ordered Hf0.5Zr1.5Bi (Cmmm, #65) by r²SCAN => principal EFG component V_zz at the Hf site -17.7 ×10²¹ V/m², hafnium electric field gradient (EFG) asymmetry parameter 0.09, absolute value of the nuclear quadrupole coupling constant of hafnium 1445 MHz, highest Hf NQR frequency 309 MHz, principal EFG component V_zz at the Bi site 21.4 ×10²¹ V/m², bismuth electric field gradient (EFG) asymmetry parameter 0.82
F6RbScTl2 (P21/c, #14) by r²SCAN => principal EFG component V_zz at the Rb site -5.77 ×10²¹ V/m², rubidium electric field gradient (EFG) asymmetry parameter 0.24, absolute value of the nuclear quadrupole coupling constant of rubidium 18.6 MHz, highest Rb NQR frequency 9.41 MHz, principal EFG component V_zz at the Tl site 3.04 ×10²¹ V/m², thallium electric field gradient (EFG) asymmetry parameter 0.81
Na3Ti2VO6 (P-1) by r2SCAN+U => principal EFG component V_zz at the V site 1.32 ×10²¹ V/m², vanadium electric field gradient (EFG) asymmetry parameter 0.18, absolute value of the nuclear quadrupole coupling constant of vanadium 1.65 MHz, highest V NQR frequency 0.353 MHz
Rh2O3(II)-type Fe2O3 (Pbcn) by r2SCAN+U => principal EFG component V_zz at the Fe site 3.96 ×10²¹ V/m², iron electric field gradient (EFG) asymmetry parameter 0.63
CuGe4IrLa2 (Amm2, #38) by r²SCAN => principal EFG component V_zz at the Cu site -0.43 ×10²¹ V/m², copper electric field gradient (EFG) asymmetry parameter 0.60, absolute value of the nuclear quadrupole coupling constant of copper 2.31 MHz, highest Cu NQR frequency 1.22 MHz
Ca2OSb2Sr2 (I4/mmm, #139) by r2SCAN+rVV10 => principal EFG component V_zz at the O site 1.85 ×10²¹ V/m², oxygen electric field gradient (EFG) asymmetry parameter 0.00, absolute value of the nuclear quadrupole coupling constant of oxygen 1.15 MHz, highest O NQR frequency 0.344 MHz
Mn23B3C3 (R3m) by r²SCAN => principal EFG component V_zz at the B site 0.55 ×10²¹ V/m², boron electric field gradient (EFG) asymmetry parameter 0.18, absolute value of the nuclear quadrupole coupling constant of boron 0.540 MHz, highest B NQR frequency 0.271 MHz, principal EFG component V_zz at the C site 0.70 ×10²¹ V/m², carbon electric field gradient (EFG) asymmetry parameter 0.24
NaAlSi (P4/nmm) by r²SCAN => principal EFG component V_zz at the Na site -0.12 ×10²¹ V/m², sodium electric field gradient (EFG) asymmetry parameter 0.00, absolute value of the nuclear quadrupole coupling constant of sodium 0.312 MHz, highest Na NQR frequency 0.156 MHz, principal EFG component V_zz at the Al site -0.31 ×10²¹ V/m², aluminum electric field gradient (EFG) asymmetry parameter 0.00